am-InGaZnO4, Zn atom (bonded to 4 O; 3.21 Å from the defect) at interstitial H (charge -1; as H on metal; nearest metals Zn at 1.6 Å, Zn at 1.7 Å, Zn at 3.0 Å, Ga at 3.1 Å and Zn at 3.2 Å) by LAK on r²SCAN geometries (remark: such values missed their lab check; a learned potential made the glass; usually not the lowest form at this charge) => ⁶⁷Zn quadrupolar coupling constant C_Q 22.3 MHz